First-principles data

| Formula | Space group | Method | Remark | Result |
|---|---|---|---|---|
| MgTaRh2 | Fm-3m | DFT-PBEsol | - | volumetric mass density 11.34 g/cm3; average nearest-neighbor distance ⟨d_NN⟩ 2.694 Å; cell length a 6.221 Å; average distance from the Rh site to its 8 nearest neighbors 2.694 Å |
| cubic K3ScF6 | - | DFT-HSE06 | - | volumetric mass density 2.492 g/cm3; average nearest-neighbor distance ⟨d_NN⟩ 2.300 Å; cell length a 9.030 Å; d_avg (K site to first-shell neighbours) 3.062 Å |
| TlGeS3 | P-31m | r2SCAN+D3(BJ) | - | volumetric mass density 5.328 g/cm3; average nearest-neighbor distance ⟨d_NN⟩ 2.323 Å; cell length a 6.401 Å; cell length c 6.555 Å; average distance from the Tl site to its 6 nearest neighbors 2.764 Å |
| ordered ZnTe0.75S0.25 | Amm2 | DFT-HSE06 | - | volumetric mass density 5.042 g/cm3; average nearest-neighbor distance ⟨d_NN⟩ 2.515 Å; cell length a 4.235 Å; length of lattice vector b 10.44 Å; cell length c 10.08 Å; average distance from the Zn site to its 4 nearest neighbors 2.590 Å |
| Pb4TiRuO8 | Cmmm | DFT-r2SCAN | - | volumetric mass density 9.235 g/cm3; average nearest-neighbor distance ⟨d_NN⟩ 2.127 Å; cell length a 5.597 Å; length of lattice vector b 12.79 Å; cell length c 5.557 Å; average distance from the Pb site to its 9 nearest neighbors 2.731 Å |
| Pd6NiIn2 | C2/m | DFT-PBEsol | - | volumetric mass density 11.26 g/cm3; average nearest-neighbor distance ⟨d_NN⟩ 2.660 Å; cell length a 7.386 Å; length of lattice vector b 4.575 Å; cell length c 8.136 Å; conventional-cell β 96.01 degrees |
| LaCuF6 | R-3m | DFT-HSE06 | - | volumetric mass density 5.455 g/cm3; average nearest-neighbor distance ⟨d_NN⟩ 1.964 Å; cell length a 7.021 Å; cell length c 6.770 Å; average distance from the La site to its 12 nearest neighbors 2.620 Å |
| TaPt2S2Se4 | P3m1 | r2SCAN+rVV10 | - | volumetric mass density 8.230 g/cm3; average nearest-neighbor distance ⟨d_NN⟩ 2.490 Å; cell length a 3.597 Å; cell length c 17.13 Å; average distance from the Pt site to its 6 nearest neighbors 2.469 Å |
| MoSbF6 | P-3 | DFT-PBEsol | not the ground state | volumetric mass density 4.227 g/cm3; average nearest-neighbor distance ⟨d_NN⟩ 2.091 Å; cell length a 5.543 Å; cell length c 14.69 Å |
| InAl7As7Bi | Cm | DFT-HSE06 | - | volumetric mass density 4.403 g/cm3; average nearest-neighbor distance ⟨d_NN⟩ 2.479 Å; cell length a 13.56 Å; length of lattice vector b 4.106 Å; cell length c 14.26 Å; conventional-cell β 100.0 degrees |
| BiInS3 | Cmc21 | r2SCAN+D3(BJ) | - | volumetric mass density 5.228 g/cm3; average nearest-neighbor distance ⟨d_NN⟩ 2.524 Å; cell length a 4.059 Å; length of lattice vector b 20.06 Å; cell length c 6.554 Å; average distance from the Bi site to its 6 nearest neighbors 2.818 Å |
| Cr3Zn | Cmmm | DFT-r2SCAN | - | volumetric mass density 7.763 g/cm3; average nearest-neighbor distance ⟨d_NN⟩ 2.444 Å; cell length a 2.895 Å; length of lattice vector b 3.973 Å; cell length c 8.232 Å; average distance from the Zn site to its 14 nearest neighbors 2.694 Å |